Task: estimate the r²SCAN shifted to the HSE06 gap result for CaRu(PO4)2 (C2/m).
Answer: computed onset above band gap 0.09 eV, onset of direct absorption at 10 per μm 3.22 eV, direct absorption at 589 nm 0.00 per μm and efficiency of an ideal solar cell 0.5 μm thick by direct absorption 7.9 %

Task: estimate the r²SCAN+rVV10 shifted to the HSE06 gap result for the aluminum selenide Al$_{2}$Se$_{5}$ (I4/m, #87).
Answer: computed onset above band gap 0.17 eV, onset of direct absorption at 10 per μm 2.67 eV, direct absorption at 589 nm 0.00 per μm and efficiency of an ideal solar cell 0.5 μm thick by direct absorption 11.0 %